First-principles data

amorphous Ga2O3, O atom (bonded to 3 Ga; 1.82 Å from the defect) at an O vacancy (charge +2; the missing O was bonded to 3 Ga; nearest metals Ga at 1.7 Å, Ga at 2.1 Å, Ga at 2.8 Å, Ga at 3.1 Å and Ga at 3.6 Å) | HSE06 on r2SCAN geometries (remark: such values missed their lab check; a learned potential made the glass; includes a lasting rearrangement of the glass) | quadrupole coupling C_Q of ¹⁷O 6.95 MHz
amorphous In-Ga-Zn oxide (In:Ga:Zn = 1:4:1), O atom (bonded to 2 In and 1 Ga; 3.13 Å from the defect) at an O vacancy holding two H (charge 0; as two H on metals; the missing O was bonded to 3 Ga; nearest metals Ga at 2.1 Å, Ga at 2.3 Å, Ga at 2.9 Å, Zn at 3.0 Å and Ga at 3.2 Å) | HSE06 on r2SCAN geometries (remark: such values missed their lab check; a learned potential made the glass; includes a lasting rearrangement of the glass) | quadrupole coupling C_Q of ¹⁷O 5.78 MHz